{"compound": "H⁺ attached to O at the 180° (100) DW in polar o-phase HfO2 (Pca2_1)", "system": "with the tetragonal pattern reversed and the polar layers in register, charge +1, defect at (0.25, 0.25, 0.25) of the non-polar parent's cell, 4-fold O site, one defect per 51 Å² of wall, wall moving with oxygen crossing the cation plane", "method": "PBEsol on r2SCAN+rVV10 geometries", "remark": "not checked against measurements", "activation energy for motion of an equal area of pristine domain wall [eV]": 0.103}
{"compound": "H⁺ attached to O at the 180° (010) DW in polar o-phase Hf0.5Zr0.5O2 (Pca2_1)", "system": "with the tetragonal pattern reversed and the polar layers in register, which is locally Pbca, cations ordered in planes that alternate along c, charge +1, defect at (0.25, 0.75, 0.25) of the non-polar parent's cell, 3-fold O site, one defect per 53 Å² of wall, wall moving with oxygen crossing the cation plane", "method": "LDA on r2SCAN+rVV10 geometries", "remark": "not checked against measurements", "activation energy for motion of an equal area of pristine domain wall [eV]": 0.766}
{"compound": "O in place of N at the 180° domain wall on (21-30) in wurtzite AlN", "system": "an IDB* with a kink every 2½ cells, whose step moves those kinks, at +2% biaxial strain across the polar axis, charge +1, one defect per 82 Å² of wall", "method": "LDA on r2SCAN+rVV10 geometries", "remark": "not checked against measurements", "activation energy for motion of an equal area of pristine domain wall [eV]": 0.779}
{"compound": "substitutional C on the N site at the 180° domain wall lying in the (21-30) plane of wurtzite AlN", "system": "an IDB* with a kink every 2½ cells, whose step moves those kinks, charge -1, one defect per 123 Å² of wall", "method": "PBEsol on r2SCAN+rVV10 geometries", "remark": "not checked against measurements", "activation energy for motion of an equal area of pristine domain wall [eV]": 1.397}
{"compound": "Sc_Al + V_N complex at the (21-30)-plane 180° domain wall in wurtzite AlN", "system": "an IDB* with a kink every 2½ cells, whose step moves those kinks, charge +1, defect at (0.333, 0.667, 0) and (0.667, 0.333, 0) of the non-polar parent's cell, one defect per 82 Å² of wall", "method": "r2SCAN on r2SCAN+rVV10 geometries", "remark": "not checked against measurements", "activation energy for motion of an equal area of pristine domain wall [eV]": 1.027}
{"compound": "N_O at the 180° (100) domain wall in tetragonal BaTiO3", "system": "with a and b clamped to SrTiO3, charge -1, defect at (0.5, 0.5, 0) of the non-polar parent's cell, one defect per 65 Å² of wall, wall moving held flat", "method": "HSE06 on r2SCAN+rVV10 geometries", "remark": "not checked against measurements; may not be converged with the cell's length", "activation energy for motion of an equal area of pristine domain wall [eV]": 0.413}
{"compound": "W on the Hf sublattice at the 180° domain boundary on (010) in polar orthorhombic Hf0.5Zr0.5O2 (Pca2_1, No. 29)", "system": "with the tetragonal pattern kept and the polar layers in register, cations ordered in planes that alternate along c, charge +2, defect at (0, 0, 0) of the non-polar parent's cell, one defect per 53 Å² of wall, wall moving with oxygen staying in its cation tetrahedron", "method": "PBEsol on r2SCAN+rVV10 geometries", "remark": "not checked against measurements", "activation energy for motion of an equal area of pristine domain wall [eV]": 0.127}
{"compound": "Y substituting for Hf paired with an O vacancy at the 180° domain wall on (110) in polar orthorhombic (Pca2₁) HfO2", "system": "with the tetragonal pattern reversed and the polar layers in register, charge +1, defect at (0, 0, 0) and (0.25, -0.25, 0.25) of the non-polar parent's cell, 3-fold O site, one defect per 73 Å² of wall, wall moving with oxygen crossing the cation plane", "method": "r2SCAN+rVV10", "remark": "not checked against measurements; depends on the cell's width", "activation energy for motion of an equal area of pristine domain wall [eV]": 0.264}
{"compound": "Gd replacing a host Hf atom at the head-to-tail 90° domain wall lying in the (011) plane of orthorhombic HfO2 (Pca2_1, No. 29)", "system": "a twin that exchanges b and c, by the operation (a,c,b), charge -1, defect at (0, 0, 0) of the non-polar parent's cell, one defect per 74 Å² of wall, wall moving with oxygen staying in its cation tetrahedron", "method": "HSE06 on r2SCAN+rVV10 geometries", "remark": "not checked against measurements", "activation energy for motion of an equal area of pristine domain wall [eV]": 0.060}
{"compound": "Si replacing a host Hf atom at the head-to-tail 90° domain wall lying in the (011) plane of orthorhombic HfO2 (Pca2_1, No. 29)", "system": "a twin that exchanges b and c, by the operation (a,c,b), charge 0, defect at (0.5, 0.5, 0) of the non-polar parent's cell, one defect per 74 Å² of wall, wall moving with oxygen staying in its cation tetrahedron", "method": "PBEsol on r2SCAN+rVV10 geometries", "remark": "not checked against measurements", "activation energy for motion of an equal area of pristine domain wall [eV]": 0.079}
{"compound": "Al substituting for Hf paired with an O vacancy at the 180° domain wall on (100) in polar orthorhombic (Pca2₁) HfO2", "system": "with the tetragonal pattern kept and the polar layers in register, charge +1, defect at (0, 0, 0) and (0.25, -0.25, -0.25) of the non-polar parent's cell, 3-fold O site, one defect per 51 Å² of wall, wall moving with oxygen staying in its cation tetrahedron", "method": "LDA on r2SCAN+rVV10 geometries", "remark": "not checked against measurements; depends on the cell's width", "activation energy for motion of an equal area of pristine domain wall [eV]": 0.316}
{"compound": "Bi_Ba at the 180° (100) domain wall in tetragonal BaTiO3", "system": "with a and b clamped to SrTiO3, charge +1, defect at (0, 0, 0) of the non-polar parent's cell, one defect per 65 Å² of wall, wall moving held flat", "method": "r2SCAN+rVV10", "remark": "not checked against measurements", "activation energy for motion of an equal area of pristine domain wall [eV]": 0.296}
{"compound": "Zr on the Hf sublattice at the 180° domain boundary on (100) in polar orthorhombic Hf0.5Zr0.5O2 (Pca2_1, No. 29)", "system": "with the tetragonal pattern kept and the polar layers in register, cations ordered in planes that alternate along c, charge 0, defect at (0, 0, 0) of the non-polar parent's cell, one defect per 51 Å² of wall, wall moving with oxygen staying in its cation tetrahedron", "method": "LDA on r2SCAN+rVV10 geometries", "remark": "not checked against measurements; depends on the cell's width", "activation energy for motion of an equal area of pristine domain wall [eV]": 0.293}
{"compound": "La in place of Hf at the 180° domain wall on (100) in polar orthorhombic (Pca21) Hf0.5Zr0.5O2", "system": "with the tetragonal pattern kept and the polar layers in register, cations ordered in planes that alternate along c, charge -1, defect at (0, 0, 0) of the non-polar parent's cell, one defect per 51 Å² of wall, wall moving with oxygen staying in its cation tetrahedron", "method": "HSE06 on r2SCAN+rVV10 geometries", "remark": "not checked against measurements; depends on the cell's width", "activation energy for motion of an equal area of pristine domain wall [eV]": 0.297}
{"compound": "Sc_Al + O_N complex at the (10-10)-plane 180° domain wall in wurtzite AlN", "system": "the zigzag inversion boundary IDB*, charge +1, defect at (0.333, 0.667, 0) and (0.333, 0.667, -0.5) of the non-polar parent's cell, one defect per 93 Å² of wall, wall moving held flat", "method": "r2SCAN on r2SCAN+rVV10 geometries", "remark": "not checked against measurements", "activation energy for motion of an equal area of pristine domain wall [eV]": 3.110}
{"compound": "Sr in place of Hf at the 180° domain wall on (010) in polar orthorhombic (Pca21) Hf0.5Zr0.5O2", "system": "with the tetragonal pattern reversed and the polar layers in register, which is locally Pbca, cations ordered in planes that alternate along c, charge -2, defect at (0, 0, 0) of the non-polar parent's cell, one defect per 53 Å² of wall, wall moving with oxygen crossing the cation plane", "method": "r2SCAN on r2SCAN+rVV10 geometries", "remark": "not checked against measurements", "activation energy for motion of an equal area of pristine domain wall [eV]": 0.774}
{"compound": "substitutional Si on the Al site at the 180° domain wall lying in the (21-30) plane of wurtzite AlN", "system": "an IDB* with a kink every 2½ cells, whose step moves those kinks, at +4% biaxial strain across the polar axis, charge +1, one defect per 83 Å² of wall", "method": "r2SCAN on r2SCAN+rVV10 geometries", "remark": "not checked against measurements", "activation energy for motion of an equal area of pristine domain wall [eV]": 0.678}
{"compound": "substitutional Li on the Zn site at the 180° domain wall lying in the (11-20) plane of wurtzite ZnO", "system": "the armchair inversion boundary, charge -1, one defect per 116 Å² of wall, wall moving held flat", "method": "HSE06 on r2SCAN+rVV10 geometries", "remark": "not checked against measurements", "activation energy for motion of an equal area of pristine domain wall [eV]": 0.965}
{"compound": "aluminum vacancy located in the (10-10) 180° domain wall of wurtzite-structure AlN", "system": "the zigzag inversion boundary IDB*, charge -3, one defect per 185 Å² of wall, wall moving held flat", "method": "PBEsol on r2SCAN+rVV10 geometries", "remark": "not checked against measurements", "activation energy for motion of an equal area of pristine domain wall [eV]": 5.594}
{"compound": "tetragonal BaTiO3 with an oxygen vacancy at a 180° domain wall on the (100) plane", "system": "with a and b clamped to SrTiO3, charge +2, defect at (0.5, 0.5, 0) of the non-polar parent's cell, one defect per 65 Å² of wall, wall moving held flat", "method": "LDA on r2SCAN+rVV10 geometries", "remark": "not checked against measurements; may not be converged with the cell's length", "activation energy for motion of an equal area of pristine domain wall [eV]": 0.350}
{"compound": "oxygen vacancy located in the (21-30) 180° domain wall of wurtzite-structure ZnO", "system": "an IDB* with a kink every 2½ cells, whose step moves those kinks, charge +2, one defect per 89 Å² of wall", "method": "HSE06 on r2SCAN+rVV10 geometries", "remark": "not checked against measurements", "activation energy for motion of an equal area of pristine domain wall [eV]": 0.486}
{"compound": "O-bonded Hi⁺ at the (10-10) 180° domain wall in w-ZnO", "system": "the zigzag inversion boundary IDB*, charge +1, one defect per 101 Å² of wall, wall moving held flat", "method": "HSE06 on r2SCAN+rVV10 geometries", "remark": "not checked against measurements", "activation energy for motion of an equal area of pristine domain wall [eV]": 1.474}
{"compound": "Ta in place of Hf paired with N in place of O at the 180° domain wall on (010) in polar orthorhombic (Pca21) Hf0.5Zr0.5O2", "system": "with the tetragonal pattern kept and the polar layers in register, cations ordered in planes that alternate along c, charge 0, defect at (0, 0, 0) and (0.25, -0.25, 0.25) of the non-polar parent's cell, 3-fold O site, one defect per 53 Å² of wall, wall moving with oxygen staying in its cation tetrahedron", "method": "r2SCAN+rVV10", "remark": "not checked against measurements", "activation energy for motion of an equal area of pristine domain wall [eV]": 0.141}
{"compound": "Al in place of Hf paired with a vacancy of O at the 180° domain wall on (100) in polar orthorhombic (Pca21) Hf0.5Zr0.5O2", "system": "with the tetragonal pattern kept and the polar layers in register, cations ordered in planes that alternate along c, charge +1, defect at (0, 0, 0) and (0.25, -0.25, -0.25) of the non-polar parent's cell, 3-fold O site, one defect per 51 Å² of wall, wall moving with oxygen staying in its cation tetrahedron", "method": "LDA on r2SCAN+rVV10 geometries", "remark": "not checked against measurements; depends on the cell's width", "activation energy for motion of an equal area of pristine domain wall [eV]": 0.293}